Compound & Symmetry & Method & Magnetic moment [μB/atom] \\
\hline
BaGa$_{2}$TiO$_{6}$ & C2/m & DFT-r2SCAN & 0.0 \\
ScPt$_{2}$Ga$_{4}$ & R-3m & DFT-r2SCAN & 0.0 \\